DFT results

Within DFT-r2SCAN, Gd₆OsO₁₂ [R-3] is found to have a single-axis rms displacement u_rms (Gd, 0 K) of 0.031 angstrom, a single-axis rms displacement u_rms (Os, 0 K) of 0.026 angstrom and a single-axis rms displacement u_rms (O, 0 K) of 0.056 angstrom.
CaTiN₂ [Pmmn] was studied in DFT-r2SCAN, where its single-axis rms displacement u_rms (Ca, 0 K) equals 0.051 angstrom, its single-axis rms displacement u_rms (Ti, 0 K) equals 0.036 angstrom and its single-axis rms displacement u_rms (N, 0 K) equals 0.059 angstrom.